DFT results

| compound | space group | case | measured | method | remark | result |
|---|---|---|---|---|---|---|
| orthorhombic SnCoSc | Fmmm | - | - | PET-OMat-S (machine-learned potential) | - | bulk modulus 95 GPa |
| cubic NiO | Fm3̄m | - | - | DFT (LDA) | doubtful | density of states within about 0.4 eV of the Fermi level 1.059 states/eV per atom |
| monoclinic ordered Zr₀.₂₅Ti₀.₇₅O₂ | Pm | Nb_Ti (site 3 of 3), site fraction 1/6 | - | PET-OMat-S (machine-learned potential) | - | substitution energy 1.8 eV |
| orthorhombic Ta₃Ge₄Si₂ | C222 | (0 0 1) facet, thickness t = 20.0 Å | - | DFT-PBEsol | - | work function 4.4 eV |
| GdGaO3 | R3c | - | - | DFT (LDA) | - | volume 11 Å³/atom |
| orthorhombic GaAu | Pnma | Si_Ga, 6.25% Si substitution | - | WC | doubtful: the k-mesh, or the interpolation on it, may be too coarse | density of states within about 0.4 eV of the Fermi level 0.271 states/eV per atom |
| Sb2S3 | R-3m | sheet, 3 layers | - | DFT (r2SCAN) | - | electron affinity 5.1 eV |
| α-quartz SiO₂ | P3₁21 | - | a = 4.913, c = 5.404 Å (quartz (low, below 573 C)), density = 2.7 g/cm³ (quartz, 298 K) | DFT-PBEsol | - | lattice constant a 4.959 Å; lattice constant c 5.453 Å; density 2.578 g/cm³; mean distance to the nearest neighbour 1.621 Å; shortest distance between two atoms 1.621 Å |
| monoclinic In₂AlCu₃O₆ | C2/m | (0 1 0) facet, thickness t = 14.2 Å | - | DFT (r2SCAN) | - | ionization energy 4.0 eV |
| Al2SeS | P63mc | - | - | PBE+D3(BJ) | - | lowest optical phonon at the zone centre (negative if imaginary) 22.11 cm⁻¹ |
| TiMoSi2 | Pmn21 | - | - | DFT-PBEsol | - | density of states within about 0.4 eV of the Fermi level 0.579 states/eV per atom |
| tetragonal Hf₂CN | P4/mmm | neutral V_N, 32-atom simulation cell, with respect to the elemental phases | - | DFT-PBEsol | doubtful: it includes the strain energy of another functional's geometry | formation energy 4.4 eV |
| monoclinic AlIn₂P₃ | Cc | (0 1 0) facet, thickness t = 18.2 Å | - | DFT-PBEsol | - | ionization energy 5.4 eV |
| orthorhombic PdPtTi₂Si₂ | Pmn2₁ | (1 0 0) facet, thickness t = 5.7 Å | - | DFT (r2SCAN) | - | mean distance to the nearest neighbour 2.453 Å; distance between the film's outermost nuclei 4.014 Å; shortest distance between two atoms 2.303 Å |
| HfZrO4 | P-4m2 | Bi substituting for Zr, 1 in 4 | - | DFT-PBE | - | lattice constant a 3.639 Å; lattice constant c 5.340 Å; mean distance from the doped site to its 4 nearest neighbours 2.220 Å; change in volume per atom 3.173 % |
| CuPt-ordered In₀.₅Ga₀.₅As | - | (112̄0) facet, thickness t = 6.2 Å | bulk In0.5Ga0.5As (alloy, F-43m): band gap = 0.81 eV | DFT-PBE | - | theoretical smallest direct gap 0.696 eV |
| rhombohedral ordered Mg₀.₅Zn₀.₅O | R3̄m | (101̄0) facet, thickness t = 5.2 Å | - | DFT (r2SCAN) | - | surface energy 1.9 J/m2 |
| diamond-cubic Ge | Fd-3m | - | - | DFT-PBE | - | density of states within about 0.4 eV of the Fermi level 0.033 states/eV per atom |
| orthorhombic WHfO₅ | Pmma | neutral V_O (site 4 of 4), 28-site supercell | - | DFT-PBEsol | doubtful | net spin moment of the cell 0.166 μB; largest spin moment on one atom 0.034 μB |
| BiSbSeTe2 | R3m | sheet, 3 layers | - | r2SCAN+rVV10 | - | theoretical smallest direct gap 0.405 eV |
| orthorhombic ordered Ge₀.₂₅Si₀.₇₅O₂ | Cmmm | neutral V_Si (site 2 of 2), 24-site supercell | - | DFT (r2SCAN) | - | theoretical widest gap near the Fermi level 4.413 eV; theoretical gap between filled and empty levels 0.000 eV |
| rhombohedral Al₂NP | R3m | (112̄0) facet, thickness t = 8.6 Å | - | PBE+D3 | - | ionization energy 5.0 eV |
| monoclinic ordered In₀.₇₅Ga₀.₂₅Se₀.₇₅S₀.₂₅ | Cm | two-dimensional structure, 2-layer | - | DFT (LDA) | - | theoretical band gap 0.9 eV |
| rhombohedral GeTe | - | (112̄0) facet, thickness t = 6.3 Å | - | DFT (LDA) | - | ionization energy 5.1 eV |